Calculated properties

With DFT-r2SCAN, we obtain for orthorhombic WP (treated as non-magnetic) a density of 12.27 g/cm³, a cohesive energy of 6.07 eV/atom and a states at Fermi level of 0.37 per eV per atom. When WP (Pnma) is measured, the density is 12.4 g/cm³. With r2SCAN+rVV10, we obtain for thortveitite-type In2Ge2O7 a density of 5.71 g/cm³, an energy above competing phases of 33 meV/atom and a cohesive energy of 4.92 eV/atom. Calculations on monoclinic Tl2Cd2O3 [C2/m, No. 12] with r2SCAN+rVV10 yield a density of 9.14 g/cm³, an energy above competing phases of 190 meV/atom and a cohesive energy of 3.13 eV/atom. With DFT-r2SCAN, we obtain for monoclinic SrAlF5 [C2/c, No. 15] a density of 3.42 g/cm³ and a cohesive energy of 5.41 eV/atom. With DFT-r2SCAN, we obtain for trigonal K6Na4Ba2O7 [P-3m1, No. 164] a density of 3.27 g/cm³, an energy above competing phases of 36 meV/atom and a cohesive energy of 3.28 eV/atom. Calculations on rhombohedral ordered Ba0.5Ca0.5Te [R-3m, No. 166] with r2SCAN+rVV10 yield a density of 4.82 g/cm³, an energy above competing phases of 25 meV/atom and a cohesive energy of 4.36 eV/atom. With DFT-r2SCAN, we obtain for ThCr2Si2-type BaPd2As2 [I4/mmm, No. 139] (treated as non-magnetic) a density of 7.80 g/cm³, a cohesive energy of 4.02 eV/atom and a states at Fermi level of 0.425 per eV per atom. With DFT-r2SCAN, we obtain for hexagonal DyCuSi [P63/mmc, No. 194] a density of 7.63 g/cm³, an energy above competing phases of -67 meV/atom and a states at Fermi level of 0.38 per eV per atom. Calculations on K2NiF4-type Ca2SiO4 [I4/mmm, No. 139] with DFT-r2SCAN yield a density of 3.86 g/cm³, an energy above competing phases of 153 meV/atom and a cohesive energy of 6.06 eV/atom. Measurements on Ca2SiO4 (monoclinic (belite), P21/c) find a density of 3.28 g/cm³. Calculations on hexagonal Ni3GeTe2 [P63/mmc, No. 194] with r2SCAN+rVV10 yield a density of 7.70 g/cm³, an energy above competing phases of 6 meV/atom, a cohesive energy of 4.22 eV/atom and a states at Fermi level of 0.56 per eV per atom. In the lab, it shows a density of 7.89 g/cm³ (hexagonal, X-ray density). With DFT-PBE, we obtain for cubic Ni2ZnGe [Fm-3m, No. 225] a density of 8.62 g/cm³, an energy above competing phases of 53 meV/atom, a cohesive energy of 3.81 eV/atom and a states at Fermi level of 0.52 per eV per atom. With rev-vdW-DF2, we obtain for cubic Li3CuO2 [Pn-3m, No. 224] a density of 3.52 g/cm³. Calculations on Dy6Ni16Ga7 [Fm-3m] with DFT-r2SCAN yield a density of 9.44 g/cm³, an energy above competing phases of 16 meV/atom and a states at Fermi level of 0.76 per eV per atom. With r2SCAN+rVV10, we obtain for tetragonal ZnInGaS4 [I-4, No. 82] a density of 4.02 g/cm³, an energy above competing phases of 14 meV/atom and a cohesive energy of 3.66 eV/atom. With rev-vdW-DF2, we obtain for rhombohedral Zr2BI2 [R-3m, No. 166] a density of 6.21 g/cm³, an energy above competing phases of 1 meV/atom and a states at Fermi level of 0.31 per eV per atom. With DFT-PBE, we obtain for RbIrSn4 [I4/mcm] a density of 6.62 g/cm³, an energy above competing phases of 10 meV/atom, a cohesive energy of 3.69 eV/atom and a states at Fermi level of 0.17 per eV per atom. With DFT-r2SCAN, we obtain for Na2CdS2 [P-4m2] a density of 3.41 g/cm³ and a cohesive energy of 2.90 eV/atom. With DFT-r2SCAN, we obtain for hexagonal TlCaP3O9 [P-6c2, No. 188] a density of 3.69 g/cm³, an energy above competing phases of -2 meV/atom and a cohesive energy of 5.31 eV/atom. Calculations on Heusler Co2MnGe with DFT-r2SCAN yield a density of 8.87 g/cm³, a cohesive energy of 4.40 eV/atom and a states at Fermi level of 0.31 per eV per atom. With HSE06+D3, we obtain for monoclinic CaPbHg6Cl18 [C2, No. 5] a density of 4.79 g/cm³. Calculations on trigonal Th2N2Se [P-3m1, No. 164] with DFT-r2SCAN yield a density of 9.32 g/cm³, an energy above competing phases of -305 meV/atom and a cohesive energy of 7.00 eV/atom. Experimentally, it has a density of 9.43 g/cm³ (Ce2O2S type, X-ray density, X-ray diffraction). With DFT-r2SCAN, we obtain for hexagonal Dy3Ni2IrZn3 [P-62m, No. 189] a density of 10.18 g/cm³, an energy above competing phases of 51 meV/atom and a states at Fermi level of 0.56 per eV per atom. Calculations on tetragonal AgGaSnS4 [I-4, No. 82] with r2SCAN+rVV10 yield a density of 4.31 g/cm³, an energy above competing phases of 37 meV/atom and a cohesive energy of 3.68 eV/atom. With r2SCAN+D4, we obtain for ThOSe [P4/nmm] a density of 9.50 g/cm³ and an energy above competing phases of -103 meV/atom. As measured, it has a density of 9.61 g/cm³ (PbFCl type, directly measured density). With DFT-r2SCAN, we obtain for tetragonal ScZrNi2Sn2 [P-4m2, No. 115] a density of 7.09 g/cm³, an energy above competing phases of 12 meV/atom, a cohesive energy of 4.95 eV/atom and a states at Fermi level of 0.73 per eV per atom. Calculations on Na4ZnBeO4 [I222] with DFT-r2SCAN yield a density of 3.28 g/cm³ and a cohesive energy of 3.86 eV/atom. With r2SCAN+rVV10, we obtain for tetragonal LaAgOS [P4/nmm, No. 129] a density of 6.62 g/cm³, an energy above competing phases of -28 meV/atom and a cohesive energy of 5.59 eV/atom. Experiment gives it a density of 6.3 g/cm³ (directly measured, not from X-ray cell, measured density). Calculations on tetragonal La2Co2GeSi [P4/nmm, No. 129] (treated as non-magnetic) with DFT-r2SCAN yield a density of 6.74 g/cm³, a cohesive energy of 4.89 eV/atom and a states at Fermi level of 0.699 per eV per atom. Calculations on orthorhombic LaPd [Cmcm, No. 63] with DFT-r2SCAN yield a density of 7.92 g/cm³, an energy above competing phases of 19 meV/atom, a cohesive energy of 4.84 eV/atom and a states at Fermi level of 0.78 per eV per atom. Calculations on cubic ScO [Fm-3m, No. 225] with DFT-PBE yield a density of 4.53 g/cm³, an energy above competing phases of 73 meV/atom, a cohesive energy of 6.50 eV/atom and a states at Fermi level of 0.47 per eV per atom. Calculations on TiAl3-type Pd3Tl [I4/mmm] with DFT-r2SCAN yield a density of 13.16 g/cm³, an energy above competing phases of 6 meV/atom, a cohesive energy of 3.84 eV/atom and a states at Fermi level of 0.33 per eV per atom. Calculations on InAsO4 [Pnma] with DFT-r2SCAN yield a density of 5.25 g/cm³ and a cohesive energy of 4.36 eV/atom.